| Crystal | Space group | Method | Remark | Result |
|---|---|---|---|---|
| Ta₄Ni₂₅ | I-43m | r2SCAN meta-GGA | the magnetic order is undecided | magnetization M 0.21 μ_B/atom |
| Ba₂SrO₂(O₂) | P4/nmm | r2SCAN meta-GGA | - | volumetric mass density 5.54 g/cc; energy relative to the most stable decomposition products 36 meV atom⁻¹; cohesion energy 4.96 eV/atom |
| V-phase Sc₂AlSi₂(2 1 0) surface | - | r2SCAN meta-GGA | - | work function 4.36 eV |
| RbNbTe₂ | P6₃/mmc | r2SCAN meta-GGA | - | shear modulus of elasticity 29 GPa; Young's modulus 72 GPa |